{"formula": "Sr6Bi2ON", "sg": "Fm-3m", "xc": "r²SCAN+rVV10", "6s orbital population per Bi atom (occupied states)": 1.8, "occupied Bi 6s band centre relative to EF [eV]": -11.68, "6p orbital population per Bi atom (occupied states)": 4.8, "occupied Bi 6p band centre relative to EF [eV]": -3.22, "2p orbital population per O atom (occupied states)": 5.4, "occupied O 2p band centre relative to EF [eV]": -5.15}
{"formula": "BaIn2As", "sg": "P4mm", "xc": "r²SCAN+rVV10", "5p orbital population per Ba atom (occupied states)": 6.0, "occupied Ba 5p band centre relative to EF [eV]": -13.99, "5s orbital population per In atom (occupied states)": 1.4, "occupied In 5s band centre relative to EF [eV]": -4.97, "5p orbital population per In atom (occupied states)": 1.9, "4s orbital population per As atom (occupied states)": 1.7}
{"formula": "cubic Y-Sc-Rh-Ir compound YScRhIr", "sg": "F4̄3m, No. 216", "xc": "DFT (r2SCAN)", "5d orbital population per Ir atom (occupied states)": 8.1, "occupied Ir 5d band centre relative to EF [eV]": -2.79}
{"formula": "rhombohedral calcium bismuth scandium oxide (CaBiSc₂O₆)", "sg": "R3, No. 146", "xc": "DFT (r2SCAN)", "2p orbital population per O atom (occupied states)": 5.0, "occupied O 2p band centre relative to the VBM [eV]": -2.54}
{"formula": "monoclinic rubidium lithium thorium selenide (Rb₂Li₂ThSe₄)", "sg": "C2/m, No. 12", "xc": "r²SCAN+rVV10", "4p orbital population per Rb atom (occupied states)": 6.0, "occupied Rb 4p band centre relative to the VBM [eV]": -10.25, "6d orbital population per Th atom (occupied states)": 2.3, "5f orbital population per Th atom (occupied states)": 0.6, "occupied Th 5f band centre relative to the VBM [eV]": -0.69, "4p orbital population per Se atom (occupied states)": 5.0}
{"formula": "monoclinic tantalum tungsten boride (Ta₃WB₄)", "sg": "Pm, No. 6", "xc": "DFT (r2SCAN)", "5d orbital population per Ta atom (occupied states)": 4.0, "occupied Ta 5d band centre relative to EF [eV]": -3.84, "5d orbital population per W atom (occupied states)": 4.9, "occupied W 5d band centre relative to EF [eV]": -3.92, "2p orbital population per B atom (occupied states)": 2.5, "occupied B 2p band centre relative to EF [eV]": -5.32}
{"formula": "Na5TbMo4O16", "sg": "I41/a", "xc": "DFT (r2SCAN)", "5d orbital population per Tb atom (occupied states)": 1.1, "occupied Tb 5d band centre relative to the VBM [eV]": -2.79, "4d orbital population per Mo atom (occupied states)": 3.4, "occupied Mo 4d band centre relative to the VBM [eV]": -3.57, "2p orbital population per O atom (occupied states)": 4.8, "occupied O 2p band centre relative to the VBM [eV]": -1.82}
{"formula": "Cu2GeO3", "sg": "Imm2", "xc": "DFT (r2SCAN)", "2p orbital population per O atom (occupied states)": 5.1, "occupied O 2p band centre relative to EF [eV]": -5.69}
{"formula": "tetragonal potassium aluminum fluoride (KAlF₄)", "sg": "P4/mbm, No. 127", "xc": "DFT (r2SCAN)", "3p orbital population per K atom (occupied states)": 6.0, "occupied K 3p band centre relative to the VBM [eV]": -9.52, "3p orbital population per Al atom (occupied states)": 0.5, "occupied Al 3p band centre relative to the VBM [eV]": -3.42, "2p orbital population per F atom (occupied states)": 5.7, "occupied F 2p band centre relative to the VBM [eV]": -1.64}
{"formula": "hexagonal La-Ni-Sn compound LaNi₃Sn₂", "sg": "P6̄2m, No. 189", "xc": "DFT (r2SCAN)", "5d orbital population per La atom (occupied states)": 2.3, "occupied La 5d band centre relative to EF [eV]": -2.65, "4f orbital population per La atom (occupied states)": 0.2, "occupied La 4f band centre relative to EF [eV]": -1.79, "3d orbital population per Ni atom (occupied states)": 8.9, "occupied Ni 3d band centre relative to EF [eV]": -1.77}
{"formula": "triclinic Nb₂YO₅N", "sg": "P1, No. 1", "xc": "DFT (r2SCAN)", "4d orbital population per Y atom (occupied states)": 1.1, "occupied Y 4d band centre relative to the VBM [eV]": -3.39, "4d orbital population per Nb atom (occupied states)": 2.6, "occupied Nb 4d band centre relative to the VBM [eV]": -3.92, "2p orbital population per O atom (occupied states)": 4.9, "occupied O 2p band centre relative to the VBM [eV]": -3.08}
{"formula": "tetragonal lanthanum niobium ruthenium germanide (LaNbRuGe₂)", "sg": "I4̄m2, No. 119", "xc": "DFT (r2SCAN)", "5d orbital population per La atom (occupied states)": 2.1, "occupied La 5d band centre relative to EF [eV]": -2.87, "4f orbital population per La atom (occupied states)": 0.2, "occupied La 4f band centre relative to EF [eV]": -1.94, "4d orbital population per Nb atom (occupied states)": 4.2, "occupied Nb 4d band centre relative to EF [eV]": -2.57}